DFT results

## niobium disilicide (P6₂22, #180), vacancy-mediated iridium diffusion, occupying the Si lattice site, associated with a missing Si atom
r²SCAN results
remark: not checked against measurements
impurity–vacancy binding energy (positive if attractive): 0.86 eV

## CuAl2 (I4/mcm), Os migration by the vacancy mechanism, on Al's site, paired with a vacancy of Al
r²SCAN results
remark: not checked against measurements
impurity–vacancy binding energy (positive if attractive): 0.17 eV

## trinickel silicide (Pm3̄m, #221), vacancy-mediated hafnium diffusion, starting from an Hf_Ni–V_Ni pair, whose minimum-energy arrangement puts Hf on the Si sublattice
PBEsol on r²SCAN geometries results
remark: not checked against measurements; the host rearranges differently round the pair and the lone vacancy
impurity–vacancy binding energy (positive if attractive): 0.59 eV

## OsAl (Pm3̄m, #221), vacancy-mediated potassium diffusion, occupying the Os lattice site, associated with a missing Os atom
optB86b-vdW on r²SCAN geometries results
remark: not checked against measurements
impurity–vacancy binding energy (positive if attractive): 0.68 eV

## ruthenium monosilicide (Pm3̄m, #221), vacancy-mediated potassium diffusion, occupying the Ru lattice site, associated with a missing Ru atom
PBEsol on r²SCAN geometries results
remark: not checked against measurements; may not be converged with the cell's size
impurity–vacancy binding energy (positive if attractive): 0.42 eV

## molybdenum disilicide (I4/mmm, #139), vacancy-mediated lanthanum diffusion, occupying the Si lattice site, associated with a missing Si atom
optB86b-vdW on r²SCAN geometries results
remark: not checked against measurements; may not be converged with the cell's size
impurity–vacancy binding energy (positive if attractive): 2.24 eV

## titanium silicon carbide (P6₃/mmc, #194), vacancy-mediated scandium diffusion, occupying the Si lattice site, associated with a missing Si atom
PBEsol on r²SCAN geometries results
remark: not checked against measurements
impurity–vacancy binding energy (positive if attractive): -0.07 eV

## Ru₂Al₃ (I4/mmm, #139), vacancy-mediated sodium diffusion, occupying the Al lattice site, associated with a missing Al atom
RPBE on r²SCAN geometries results
remark: not checked against measurements
impurity–vacancy binding energy (positive if attractive): 0.30 eV

## zirconium carbide (Fm3̄m, #225), vacancy-mediated manganese diffusion, occupying the C lattice site, associated with a missing C atom
RPBE on r²SCAN geometries results
remark: not checked against measurements
impurity–vacancy binding energy (positive if attractive): 0.34 eV

## rhodium silicide (Pnma, #62), vacancy-mediated rhenium diffusion, at a Rh lattice site with a paired Rh vacancy, cell axes ordered b < a < c
optB86b-vdW on r²SCAN geometries results
remark: not checked against measurements
impurity–vacancy binding energy (positive if attractive): 0.26 eV

## ScAl (Pm3̄m, #221), vacancy-mediated nickel diffusion, occupying the Al lattice site, associated with a missing Al atom
optB86b-vdW on r²SCAN geometries results
remark: not checked against measurements
impurity–vacancy binding energy (positive if attractive): 0.19 eV

## hafnium carbide (Fm3̄m, #225), vacancy-mediated scandium diffusion, occupying the Hf lattice site, associated with a missing Hf atom
optB86b-vdW on r²SCAN geometries results
remark: not checked against measurements
impurity–vacancy binding energy (positive if attractive): 0.57 eV